Compound; Symmetry; System; Method; Result
SiGe17C2; Cm; intermediate pair; PBEsol; "density of electronic states g(E) within roughly 0.4 eV on either side of the Fermi level 0.134 states/eV per atom; defect–defect interaction energy (negative if attractive) 0.221 eV"
Ba2SiSe4; P21/m; Ge replacing Si, 1/4 substitution; r²SCAN; substitutional energy 0.80 eV